Calculated properties

| compound | symmetry | case | theory | result | experiment |
|---|---|---|---|---|---|
| hexagonal Ti5Mg | P-6m2, no. 187 | neutral v(Ti) center (site 2 of 3), supercell of 24 atoms, under titanium-rich conditions | DFT (PBEsol) | energy of formation 2.3 eV | - |
| indium monoantimonide | - | - | MACE-MPA-0 (machine-learned potential) | incompressibility 40 GPa | bulk modulus = 46.5 GPa (300 K, from single-crystal elastic constants) |
| indium(I) tetraiodoindate(III) | - | (001) thin film, roughly 11 Å in thickness, outermost I sites occupied by Cl | DFT (PBEsol) | mean nearest-neighbor separation 2.710 angstrom; thickness t measured between outermost atomic centres 9.163 angstrom; nearest-neighbour separation between a substitutional atom and the host film 2.391 angstrom | - |
| monoclinic HgK2SeTe | P2_1/m, no. 11 | (010) surface plane, 9.1 Å thick film | DFT (PBEsol) | surface formation energy 0.3 J/m² | - |